DFT results

gaseous [IrCl(cod)]2, cod: 1,5-cyclooctadiene | PBE0-D3(BJ) | Ir-Cl distance (centre to ligand) 2.389 Å | shortest Ir-C distance (centre to ligand) 2.078 Å | longest Ir-C distance (centre to ligand) 2.092 Å | intrinsic atomic orbital charge on the central Ir 0.57 e | Bader charge on the central Ir 0.60 e | distance between the two central atoms 3.549 Å